Within DD-r2SCANH, Cs2H2Te [C2/c, #15] is found to have a calculated lowest direct bandgap of 4.831 eV.